DFT results

formula, space group, case, functional, remark, specific surface energy [J m⁻²]
trigonal ZrMo3O8(0001), P3m1, -, r²SCAN, may be polar, 2.08
rock-salt lanthanum monoxide(111), -, -, r²SCAN, -, 1.14
Mg6TiO8, C2/m, (100) surface, r²SCAN, -, 2.56
triclinic Ti5N4(110), P-1, -, r²SCAN, -, 2.11
hexagonal ScGaO3(10-10), P63cm, -, r²SCAN, -, 1.36
orthorhombic TaCoNi2(201), Pmmn, -, r²SCAN, -, 2.72
tetragonal MnCu3As2(001), P4/nmm, -, r²SCAN, -, 0.59
hexagonal Ti2Co3Si(0001), P63/mmc, -, r²SCAN, -, 2.39
tetragonal Co2CuTe(001), P4mm, -, r²SCAN, -, 0.07
Li8MgNi, P4/nmm, (110) surface, r²SCAN, -, 0.58
tetragonal Ni2Pt7(109), I4/mmm, -, r²SCAN, -, 1.75
monoclinic Ta35WN18(11-1), Cm, -, PBEsol, -, 3.11
IrPd11Au4Sn12Sb4, Cm, (11-1) surface, r²SCAN, -, 0.89
rhombohedral Mn3CoSi4(01-12), R3, -, r²SCAN, -, 1.78
ThCr2Si2-type LaIr2Si2(001), -, another termination, PBEsol, -, 1.56
orthorhombic LuNi3B2(001), Cmmm, spin polarisation off, r²SCAN, -, 2.08
trigonal TaNbC(01-12), P3m1, -, r²SCAN, -, 2.93
monoclinic ZnIn4Al2SiP8(021), P2, another termination, r²SCAN+rVV10, may be polar, 1.02
BaSr3Be4F16, Pm, (211) surface, r²SCAN, perhaps lowered by a distortion, 0.50
tetragonal TiCdAl2As4(121), I-4, -, r²SCAN, may be polar, 0.84
triclinic Na2Ag2GaAl3O8(011), P1, -, r²SCAN, may be polar, 1.27
orthorhombic GeTa4Te4(110), Pbam, -, r²SCAN+rVV10, -, 0.16
rhombohedral In3AlO6(11-23), R-3, -, r²SCAN, -, 1.37
cubic Na3Sr2Th3F18(100), I-43m, -, r²SCAN, -, 0.88
tetragonal SrMgHf2O6(101), P42/nmc, -, r²SCAN, -, 1.50
hexagonal Ti2TaN3(10-11), P63/mmc, -, r²SCAN, -, 2.78
L21 Fe2TiSn(311), -, -, r²SCAN+rVV10, -, 2.16
orthorhombic V2MnSi6(131), C222, -, r²SCAN, -, 1.82
Hf3Al, Pm-3m, (111) surface, r²SCAN, -, 1.92
α-NaOH, Cmcm, (010) surface, r²SCAN+rVV10, -, 0.16
Li2Ta5Ru3Ir3Al2Sn3, C2, (100) surface, r²SCAN, may be polar, 2.36
rhombohedral CaLaAlGeO6(02-21), R3, -, r²SCAN, -, 1.37